According to harmonic transition-state theory on optB88-vdW//rev-vdW-DF2, the elementary step CH<sub>3</sub>CH<sub>2</sub>CH* + * → CH<sub>3</sub>CH<sub>2</sub>C* + H* on Rh(111) (remark: the same calculation in rev-vdW-DF2 missed its lab check on barriers) has a decadic logarithm of the forward rate coefficient in s⁻¹ at 200 °C of 12.9, a decadic logarithm of the forward rate coefficient in s⁻¹ at 300 °C of 13.0, a decadic logarithm of the forward rate coefficient in s⁻¹ at 400 °C of 13.0 and a log10 k<sub>b</sub> (s⁻¹ per site, unit coverages) at 300 °C of 6.1. At the harmonic transition-state theory on optB88-vdW//rev-vdW-DF2 level, the reaction of adsorbed cyclo[CCH(O)CHCHCHCH] with adsorbed O to adsorbed cyclo[CCH(O)CCHCHCH] and OH on Mo(111) (remark: the same calculation in rev-vdW-DF2 missed its lab check on barriers) shows a log10 of the forward reaction rate per site in s⁻¹ at unit coverages and 200 °C of -2.0, a log10 of the forward reaction rate per site in s⁻¹ at unit coverages and 300 °C of 0.8, a log10 of the forward reaction rate per site in s⁻¹ at unit coverages and 400 °C of 2.7 and a log10 k<sub>b</sub> (s⁻¹ per site, unit coverages) at 300 °C of 4.2. At the harmonic transition-state theory on optB88-vdW//rev-vdW-DF2 level, the reaction CHCCHCCCHCHO* + O* → CHCCHCCCHCO* + OH* on Ru(10-11) (remark: the same calculation in rev-vdW-DF2 missed its lab check on barriers; a lower path, on which other bonds change too, may exist; the barrier may be far too high, as the path may not begin at the reactant's lowest pose) shows a log10 of the forward reaction rate per site in s⁻¹ at unit coverages and 200 °C of -5.2, a log10 of the forward reaction rate per site in s⁻¹ at unit coverages and 300 °C of -2.1, a log10 of the forward reaction rate per site in s⁻¹ at unit coverages and 400 °C of 0.2 and a log10 k<sub>b</sub> (s⁻¹ per site, unit coverages) at 300 °C of -1.9. According to harmonic transition-state theory on r2SCAN+rVV10//rev-vdW-DF2, the reaction Mo((CH3)3CN)2(N(CH3)2)N* + H* → Mo((CH3)3CN)2N* + HN(CH3)2* on Mo/N-terminated β-Mo2N(001) (remark: the same calculation in rev-vdW-DF2 missed its lab check on barriers; the program warned about an electronic state) has a log10 of the forward reaction rate per site in s⁻¹ at unit coverages and 200 °C of -4.5, a log10 of the forward reaction rate per site in s⁻¹ at unit coverages and 300 °C of -1.3, a log10 of the forward reaction rate per site in s⁻¹ at unit coverages and 400 °C of 0.9 and a log10 k<sub>b</sub> (s⁻¹ per site, unit coverages) at 300 °C of 3.9. At the harmonic transition-state theory on RPBE//rev-vdW-DF2 level, the reaction Ir(CO)4* → Ir(CO)3* + CO* on Ir(111) (remark: a ligand is bound by another atom than usual) shows a decadic logarithm of the forward rate coefficient in s⁻¹ at 200 °C of 13.0, a decadic logarithm of the forward rate coefficient in s⁻¹ at 300 °C of 13.0 and a decadic logarithm of the forward rate coefficient in s⁻¹ at 400 °C of 13.0.